Calculated properties

Q: What does PBE0-D3(BJ)//ωB97X-D3(BJ) give for gaseous Mo(OSiH2OSiH2N(CH3)2)(N(CH3)2)3?
A: The energy of the triplet relative to the singlet is 31.3 kJ/mol.

Task: estimate the PBE0-D3(BJ)//ωB97X-D3(BJ) result for gaseous Ni(Me-amd)(HCOO) (Me-amd: N,N'-dimethylacetamidinate) (remark: spin-contaminated).
Answer: energy of the triplet relative to the singlet 2.0 kJ/mol